With r2SCAN, we obtain for SiO2: α-quartz with 1 C, 1 Na and 1 O added, in charge state +1, structure 17393e an energy relative to the initial configuration of -0.06 eV.
Calculations on L10 TiGa (P4/mmm) with r2SCAN+rVV10 yield an atomic volume of 15.3 Å³ per atom.
With r2SCAN, we obtain for a (11-21) slab of hexagonal LaIr3B2 (P6/mmm) an E_surf of 1.74 J m⁻².
Calculations on monoclinic BaScPt2 (P2_1/m) with r2SCAN yield an E_f of -1.03 eV per atom.
Calculations on tetragonal CsNaO (P4/nmm) with HSE06+D3 yield an E_f of -1.24 eV per atom.
Calculations on RaAuBi (P-6m2) with r2SCAN+rVV10 yield a ρ_calc of 10.19 g/cm^3, an energy above the convex hull of competing phases of 18 meV/atom, an E_coh of 3.50 eV per atom and a DOS at the Fermi level of 0.05 per eV per atom.
With r2SCAN, we obtain for monoclinic Ag2Au3S5 (C2/m) a ρ_calc of 7.46 g/cm^3, an energy above the convex hull of competing phases of 4 meV/atom and an E_coh of 3.20 eV per atom.
Calculations on tetragonal ThNCl (thorium nitride chloride) (P4/nmm) with r2SCAN+D4 yield a ρ_calc of 8.06 g/cm^3.
With r2SCAN, we obtain for rhombohedral Tb2Al3C3H2 (R3m) (remark: 4f moments left out) a max. atomic moment of 0.04 μ_B, a magnetization of 0.04 T and a Fermi-level spin polarization magnitude of 52 %.
With r2SCAN, we obtain for orthorhombic TbSc2Ni3Sb3 (Imm2) (remark: 4f moments left out) a magnetic moment of 0.00 μB per atom.
Calculations on monoclinic TiS2Cl2 (C2/m) with HSE06+D3 yield an atomic volume of 20.3 Å³ per atom.
With r2SCAN, we obtain for monoclinic CaGa4 (C2/m) an E_f of -0.42 eV per atom.
Calculations on hexagonal Ba3YTe2Se3 (P6_3/mcm) with r2SCAN+rVV10 yield a magnetic moment of 0.00 μB per atom.
With our DFT code (PBE), we obtain for HfN on 2.2 nm HfO2 and 0.7 nm SiO2, oxygen plane with 3 C a threshold voltage Vth of 0.295 V, a log10 of the gate leakage current density of -5.71 A/cm², a gate effective work function of 4.51 eV and a work per unit area to separate the interface into two free surfaces of 8.74 J m⁻².
With HSE06, we obtain for trigonal Na2MgS2 (P3m1) a calculated band-gap energy of 3.29 eV.
With r2SCAN, we obtain for trigonal CsAlW2O8 (cesium aluminum tungstate) (P-3m1) a stabilization energy due to electron self-trapping of 1.04 eV, an electron polaron level below the CBM of 2.48 eV and a W-centered electron polaron level depth of 2.48 eV.
With VASP (PBEsol with hybrid band edges), we obtain for Ga-doped Ge (10^19.92 cm⁻³) grown at 800 °C a log10 hole carrier concentration (cm-3) of 19.92, a log10 of the compensating charge density in cm⁻³ of 12.54, a log₁₀(solubility/cm⁻³) of 20.58 and a supersaturation Δμ of -0.422 eV.
With r2SCAN, we obtain for rhombohedral PtInSi (R-3m) an energy above the convex hull of competing phases of 31 meV/atom.
Calculations on a (0001) slab of rhombohedral V2AlB5 (R-3m) with r2SCAN yield an E_vac − EF of 4.45 eV.
With PBE, we obtain for monoclinic Ta3Nb2Sb4 (Cm) an E_f of -0.21 eV per atom.
Calculations on monoclinic TlSbF8 (P2_1) with r2SCAN+rVV10 yield an E_f of -2.27 eV per atom.
With r2SCAN+rVV10, we obtain for trigonal K2B3ON3 (P321) a ρ_calc of 2.13 g/cm^3 and an E_coh of 5.51 eV per atom.
With r2SCAN, we obtain for RhCuGa2 (Cmme) an atomic volume of 13.4 Å³ per atom.
With r2SCAN+rVV10, we obtain for a (01-11) slab of trigonal Pa2N2Te (P-3m1) an E_vac − EF of 3.16 eV.